Calculated properties

According to DFT-LDA, C₁₀H₁₄O₄Ni (No. 2) (remark: doubtful) has a m_h* (harmonic average over directions) of 2.694 m_0.